First-principles data

1. SiC (P63mc), Cl on C's site at the Si core of the basal 30° Shockley partial, 4H polytype, Burgers vector 1/3⟨1-100⟩, line along ⟨11-20⟩, glide plane (0001), core structure: glide set, with its core atoms paired along the line, one defect per 12.3 Å of line: DFT-r2SCAN (remark: not checked against measurements) Fermi level above the bulk VBM at which the defect in the bulk changes between charge states 0 and -1 2.45 eV